Simulation summary

* CSi₃ (P3m1): DFT (PBEsol) DOS near EF (about ±0.4 eV) 0.236 states/eV per atom